Calculated properties

tetragonal BaAlGeF (P4/nmm, #129)
functional: DFT-r2SCAN
free-carrier plasma energy without interband screening: 1.50 eV
minimum unscreened plasma energy over polarizations: 0.08 eV
lowest plasmon energy: 0.50 eV
transparency bandwidth above the plasmon resonance: 0.06 eV
fraction of incident sunlight absorbed by an opaque specimen: 68 %
visible transmittance T_vis at a film thickness of 10 nm: 54 %

tetragonal MgNbPd₆ (P4/mmm, #123)
functional: DFT-r2SCAN
free-carrier plasma energy without interband screening: 3.46 eV
minimum unscreened plasma energy over polarizations: 2.36 eV
lowest plasmon energy: 8.94 eV
fraction of incident sunlight absorbed by an opaque specimen: 39 %
visible transmittance T_vis at a film thickness of 10 nm: 12 %
width of the hyperbolic region: 0.07 eV

tetragonal La₂MnCuN (P4/mmm, #123)
functional: DFT-r2SCAN
free-carrier plasma energy without interband screening: 3.13 eV
minimum unscreened plasma energy over polarizations: 2.87 eV
lowest plasmon energy: 11.63 eV
fraction of incident sunlight absorbed by an opaque specimen: 47 %
visible transmittance T_vis at a film thickness of 10 nm: 34 %
width of the hyperbolic region: 0.00 eV

BaZn3Al2 (Cmcm)
functional: DFT-r2SCAN
free-carrier plasma energy without interband screening: 3.56 eV
minimum unscreened plasma energy over polarizations: 3.17 eV
lowest plasmon energy: 11.10 eV
plasmonic FOM (−Re ε/Im ε) at 633 nm: 0.23
fraction of incident sunlight absorbed by an opaque specimen: 34 %
visible transmittance T_vis at a film thickness of 10 nm: 14 %

orthorhombic Mo₃RhB₃ (Cmcm, #63)
functional: DFT-r2SCAN
free-carrier plasma energy without interband screening: 3.51 eV
minimum unscreened plasma energy over polarizations: 2.99 eV
plasmonic FOM (−Re ε/Im ε) at 633 nm: 0.13
fraction of incident sunlight absorbed by an opaque specimen: 37 %
visible transmittance T_vis at a film thickness of 10 nm: 17 %
width of the hyperbolic region: 0.00 eV

LaCu2Sb2O4Te2 (I4/mmm)
functional: r²SCAN+rVV10
free-carrier plasma energy without interband screening: 2.71 eV
minimum unscreened plasma energy over polarizations: 0.70 eV
lowest plasmon energy: 1.40 eV
transparency bandwidth above the plasmon resonance: 0.00 eV
fraction of incident sunlight absorbed by an opaque specimen: 66 %
visible transmittance T_vis at a film thickness of 10 nm: 61 %

tetragonal Sc₂Ir₅InSi₂ (P4/mbm, #127)
functional: DFT-r2SCAN
free-carrier plasma energy without interband screening: 4.08 eV
minimum unscreened plasma energy over polarizations: 1.71 eV
lowest plasmon energy: 19.46 eV
fraction of incident sunlight absorbed by an opaque specimen: 44 %
visible transmittance T_vis at a film thickness of 10 nm: 28 %
width of the hyperbolic region: 0.00 eV

orthorhombic CrCoIr₂ (Cmcm, #63)
functional: DFT-r2SCAN
free-carrier plasma energy without interband screening: 4.76 eV
minimum unscreened plasma energy over polarizations: 4.46 eV
plasmonic FOM (−Re ε/Im ε) at 633 nm: 0.03
fraction of incident sunlight absorbed by an opaque specimen: 34 %
visible transmittance T_vis at a film thickness of 10 nm: 9 %
width of the hyperbolic region: 0.00 eV

orthorhombic HfTiMo₁₄ (Cmmm, #65)
functional: DFT-r2SCAN
free-carrier plasma energy without interband screening: 6.45 eV
minimum unscreened plasma energy over polarizations: 6.16 eV
lowest plasmon energy: 11.12 eV
plasmonic FOM (−Re ε/Im ε) at 633 nm: 0.10
fraction of incident sunlight absorbed by an opaque specimen: 33 %
visible transmittance T_vis at a film thickness of 10 nm: 15 %

tetragonal Sc₂Rh₅InGe₂ (P4/mbm, #127)
functional: DFT-r2SCAN
free-carrier plasma energy without interband screening: 3.12 eV
minimum unscreened plasma energy over polarizations: 1.48 eV
lowest plasmon energy: 12.82 eV
fraction of incident sunlight absorbed by an opaque specimen: 44 %
visible transmittance T_vis at a film thickness of 10 nm: 25 %
width of the hyperbolic region: 0.00 eV

orthorhombic ZrAuGe (Pnma, #62)
functional: DFT-r2SCAN
free-carrier plasma energy without interband screening: 2.95 eV
minimum unscreened plasma energy over polarizations: 2.53 eV
lowest plasmon energy: 16.56 eV
fraction of incident sunlight absorbed by an opaque specimen: 48 %
visible transmittance T_vis at a film thickness of 10 nm: 21 %
width of the hyperbolic region: 0.00 eV

tetragonal RhCu₂Al₇ (P4/mnc, #128)
functional: DFT-r2SCAN
free-carrier plasma energy without interband screening: 3.50 eV
minimum unscreened plasma energy over polarizations: 2.85 eV
lowest plasmon energy: 16.86 eV
fraction of incident sunlight absorbed by an opaque specimen: 36 %
visible transmittance T_vis at a film thickness of 10 nm: 12 %
width of the hyperbolic region: 0.00 eV

cubic NbVZn₄ (F4̄3m, #216)
functional: DFT-r2SCAN
free-carrier plasma energy without interband screening: 2.85 eV
lowest plasmon energy: 15.76 eV
fraction of incident sunlight absorbed by an opaque specimen: 43 %
visible transmittance T_vis at a film thickness of 10 nm: 18 %
interband ε_2 averaged over 800–2500 nm: 37

hexagonal Zr₄ZnAlN₂ (P6̄m2, #187)
functional: DFT-r2SCAN
free-carrier plasma energy without interband screening: 2.75 eV
minimum unscreened plasma energy over polarizations: 2.28 eV
lowest plasmon energy: 15.08 eV
fraction of incident sunlight absorbed by an opaque specimen: 44 %
visible transmittance T_vis at a film thickness of 10 nm: 25 %
width of the hyperbolic region: 0.00 eV

tetragonal BaPt₂Si₄ (I4/mmm, #139)
functional: DFT-r2SCAN
free-carrier plasma energy without interband screening: 4.46 eV
minimum unscreened plasma energy over polarizations: 4.36 eV
lowest plasmon energy: 13.20 eV
plasmonic FOM (−Re ε/Im ε) at 633 nm: 0.47
fraction of incident sunlight absorbed by an opaque specimen: 38 %
visible transmittance T_vis at a film thickness of 10 nm: 32 %

cubic Y₄Ir₇Ga₆ (Im3̄m, #229)
functional: DFT-r2SCAN
free-carrier plasma energy without interband screening: 2.99 eV
lowest plasmon energy: 14.45 eV
fraction of incident sunlight absorbed by an opaque specimen: 46 %
visible transmittance T_vis at a film thickness of 10 nm: 25 %
interband ε_2 averaged over 800–2500 nm: 41

orthorhombic NbRu₃P₂ (Pmc2₁, #26)
functional: DFT-r2SCAN
free-carrier plasma energy without interband screening: 2.04 eV
minimum unscreened plasma energy over polarizations: 1.40 eV
fraction of incident sunlight absorbed by an opaque specimen: 44 %
visible transmittance T_vis at a film thickness of 10 nm: 14 %
width of the hyperbolic region: 0.00 eV
interband ε_2 averaged over 800–2500 nm: 31

orthorhombic Ca₃MgAu₂ (Immm, #71)
functional: DFT-r2SCAN
free-carrier plasma energy without interband screening: 3.86 eV
minimum unscreened plasma energy over polarizations: 2.51 eV
lowest plasmon energy: 3.71 eV
transparency bandwidth above the plasmon resonance: 0.00 eV
plasmonic FOM (−Re ε/Im ε) at 633 nm: 0.75
fraction of incident sunlight absorbed by an opaque specimen: 30 %

rhombohedral SrRhCuZn (R3m, #160)
functional: DFT-r2SCAN
free-carrier plasma energy without interband screening: 4.64 eV
minimum unscreened plasma energy over polarizations: 3.21 eV
lowest plasmon energy: 6.29 eV
plasmonic FOM (−Re ε/Im ε) at 633 nm: 0.21
fraction of incident sunlight absorbed by an opaque specimen: 43 %
visible transmittance T_vis at a film thickness of 10 nm: 34 %

orthorhombic Y₂PdGe₃ (Fmmm, #69)
functional: DFT-r2SCAN
free-carrier plasma energy without interband screening: 3.23 eV
minimum unscreened plasma energy over polarizations: 2.85 eV
lowest plasmon energy: 15.35 eV
fraction of incident sunlight absorbed by an opaque specimen: 50 %
visible transmittance T_vis at a film thickness of 10 nm: 23 %
width of the hyperbolic region: 0.00 eV

monoclinic Ca₃ScZr₂As₆ (C2/m, #12)
functional: DFT-r2SCAN
free-carrier plasma energy without interband screening: 2.70 eV
minimum unscreened plasma energy over polarizations: 2.11 eV
lowest plasmon energy: 16.41 eV
fraction of incident sunlight absorbed by an opaque specimen: 60 %
visible transmittance T_vis at a film thickness of 10 nm: 41 %
width of the hyperbolic region: 0.00 eV

tetragonal TaMoPt₂ (P4/mmm, #123)
functional: DFT-r2SCAN
free-carrier plasma energy without interband screening: 5.42 eV
minimum unscreened plasma energy over polarizations: 5.02 eV
lowest plasmon energy: 13.85 eV
fraction of incident sunlight absorbed by an opaque specimen: 37 %
visible transmittance T_vis at a film thickness of 10 nm: 12 %
width of the hyperbolic region: 0.00 eV

tetragonal Co₂RuInC (P4/mmm, #123)
functional: DFT-r2SCAN
free-carrier plasma energy without interband screening: 2.52 eV
minimum unscreened plasma energy over polarizations: 2.18 eV
lowest plasmon energy: 15.60 eV
fraction of incident sunlight absorbed by an opaque specimen: 48 %
visible transmittance T_vis at a film thickness of 10 nm: 27 %
width of the hyperbolic region: 0.00 eV

hexagonal AlB₂ (P6/mmm, #191)
functional: DFT-r2SCAN
free-carrier plasma energy without interband screening: 9.19 eV
minimum unscreened plasma energy over polarizations: 8.44 eV
lowest plasmon energy: 3.10 eV
threshold photon energy ħω_ib for interband absorption: 3.80 eV
transparency bandwidth above the plasmon resonance: 0.70 eV
plasmonic FOM (−Re ε/Im ε) at 633 nm: 3.0